DFT results

crystal, space group, theory, result
Sr2Au2In3, C2/m, r2SCAN meta-GGA, Bader partial charge averaged over Sr sites 1.36 e; Bader partial charge averaged over Au sites -1.26 e; Bader partial charge averaged over In sites -0.07 e
BaPb2HgF8, Pmmm, r2SCAN meta-GGA, Bader partial charge averaged over Ba sites 1.72 e; Bader partial charge averaged over Pb sites 1.62 e; Bader partial charge averaged over Hg sites 1.36 e; Bader partial charge averaged over F sites -0.79 e
NaSr2TeO6, P21/c, r2SCAN meta-GGA, Bader partial charge averaged over Na sites 0.88 e; Bader partial charge averaged over Sr sites 1.65 e; Bader partial charge averaged over Te sites 3.43 e; Bader partial charge averaged over O sites -1.27 e
SrLaRh, P3m1, r2SCAN+rVV10, Bader partial charge averaged over Sr sites 1.06 e; Bader partial charge averaged over La sites 0.77 e; Bader partial charge averaged over Rh sites -1.84 e
europium hexaboride, Pm-3m, r2SCAN meta-GGA, Bader partial charge averaged over Eu sites 1.58 e; Bader partial charge averaged over B sites -0.26 e
CsSrCrCl6, P312, r2SCAN+U+rVV10, Bader partial charge averaged over Cs sites 0.90 e; Bader partial charge averaged over Sr sites 1.63 e; Bader partial charge averaged over Cr sites 1.68 e; Bader partial charge averaged over Cl sites -0.70 e
PdPt4Ag, P4/mmm, r2SCAN meta-GGA, Bader partial charge averaged over Pd sites 0.14 e; Bader partial charge averaged over Pt sites -0.10 e; Bader partial charge averaged over Ag sites 0.24 e
Ba3SrCa2Mo2O12, P-4m2, r2SCAN meta-GGA, Bader partial charge averaged over Ba sites 1.60 e; Bader partial charge averaged over Sr sites 1.67 e; Bader partial charge averaged over Ca sites 1.56 e; Bader partial charge averaged over Mo sites 2.89 e; Bader partial charge averaged over O sites -1.28 e
AlSnO3, P-31m, r2SCAN meta-GGA, Bader partial charge averaged over Al sites 2.60 e; Bader partial charge averaged over Sn sites 1.88 e; Bader partial charge averaged over O sites -1.49 e
PbPaUS6, P-31c, r2SCAN+rVV10, Bader partial charge averaged over Pb sites 1.21 e; Bader partial charge averaged over Pa sites 2.36 e; Bader partial charge averaged over U sites 2.19 e; Bader partial charge averaged over S sites -0.96 e
Er6CoTe2, Amm2, r2SCAN+rVV10, Bader partial charge averaged over Er sites 0.97 e; Bader partial charge averaged over Co sites -2.39 e; Bader partial charge averaged over Te sites -1.72 e
Ti3WIr2, Cmmm, r2SCAN meta-GGA, Bader partial charge averaged over Ti sites 1.43 e; Bader partial charge averaged over W sites -0.87 e; Bader partial charge averaged over Ir sites -1.71 e
Mn2O2Se, I4/mmm, r2SCAN meta-GGA, Bader partial charge averaged over Mn sites 1.53 e; Bader partial charge averaged over O sites -1.35 e; Bader partial charge averaged over Se sites -0.38 e
hydronium nitrate, Pna21, r2SCAN+rVV10, Bader partial charge averaged over N sites 0.89 e; Bader partial charge averaged over H sites 0.67 e; Bader partial charge averaged over O sites -0.73 e
RuPdGaAl, Pmmm, r2SCAN meta-GGA, Bader partial charge averaged over Ru sites -1.36 e; Bader partial charge averaged over Pd sites -1.17 e; Bader partial charge averaged over Ga sites 0.54 e; Bader partial charge averaged over Al sites 1.99 e
ZrOS, P213, r2SCAN meta-GGA, Bader partial charge averaged over Zr sites 2.47 e; Bader partial charge averaged over O sites -1.30 e; Bader partial charge averaged over S sites -1.17 e
CrMn5Co2, I4/mmm, r2SCAN meta-GGA, Bader partial charge averaged over Cr sites 0.25 e; Bader partial charge averaged over Mn sites 0.18 e; Bader partial charge averaged over Co sites -0.57 e
FrSnS3, P-1, r2SCAN+rVV10, Bader partial charge averaged over Fr sites 0.84 e; Bader partial charge averaged over Sn sites 1.63 e; Bader partial charge averaged over S sites -0.82 e
K3O(NO2), I4cm, r2SCAN meta-GGA, Bader partial charge averaged over K sites 0.82 e; Bader partial charge averaged over N sites 0.41 e; Bader partial charge averaged over O sites -0.95 e
SrSn3Se4, Cmmm, r2SCAN+rVV10, Bader partial charge averaged over Sr sites 1.48 e; Bader partial charge averaged over Sn sites 0.93 e; Bader partial charge averaged over Se sites -1.07 e
ZrTi2Ni2Pd2As4, Pm, r2SCAN meta-GGA, Bader partial charge averaged over Zr sites 1.68 e; Bader partial charge averaged over Ti sites 1.44 e; Bader partial charge averaged over Ni sites -0.13 e; Bader partial charge averaged over Pd sites -0.46 e; Bader partial charge averaged over As sites -0.85 e
LuPtSi, Pnma, r2SCAN meta-GGA, Bader partial charge averaged over Lu sites 1.73 e; Bader partial charge averaged over Pt sites -1.87 e; Bader partial charge averaged over Si sites 0.13 e
La4ZnIn2, R-3m, r2SCAN meta-GGA, Bader partial charge averaged over La sites 1.13 e; Bader partial charge averaged over Zn sites -0.85 e; Bader partial charge averaged over In sites -1.83 e
Li7Sn3, P21/m, r2SCAN meta-GGA, Bader partial charge averaged over Li sites 0.85 e; Bader partial charge averaged over Sn sites -1.99 e
Zr4Ga5Al, P4/m, r2SCAN meta-GGA, Bader partial charge averaged over Zr sites 1.12 e; Bader partial charge averaged over Ga sites -0.84 e; Bader partial charge averaged over Al sites -0.26 e
Sr2Ag2Ge, C2/m, r2SCAN meta-GGA, Bader partial charge averaged over Sr sites 1.37 e; Bader partial charge averaged over Ag sites -0.85 e; Bader partial charge averaged over Ge sites -1.05 e
IrCuGa2, Cmme, r2SCAN meta-GGA, Bader partial charge averaged over Ir sites -1.10 e; Bader partial charge averaged over Cu sites -0.03 e; Bader partial charge averaged over Ga sites 0.56 e
BaIn11, I41/amd, r2SCAN meta-GGA, Bader partial charge averaged over Ba sites 1.29 e; Bader partial charge averaged over In sites -0.12 e
LiV2F6, P42/mnm, r2SCAN+U, Bader partial charge averaged over Li sites 0.92 e; Bader partial charge averaged over V sites 1.90 e; Bader partial charge averaged over F sites -0.79 e
HfVSi, P4/nmm, r2SCAN meta-GGA, Bader partial charge averaged over Hf sites 1.32 e; Bader partial charge averaged over V sites 0.57 e; Bader partial charge averaged over Si sites -1.89 e
SrCaBi2, P4/mmm, r2SCAN+rVV10, Bader partial charge averaged over Sr sites 1.34 e; Bader partial charge averaged over Ca sites 1.38 e; Bader partial charge averaged over Bi sites -1.36 e
ScAuAs2, P4/nmm, r2SCAN meta-GGA, Bader partial charge averaged over Sc sites 1.64 e; Bader partial charge averaged over Au sites -0.26 e; Bader partial charge averaged over As sites -0.69 e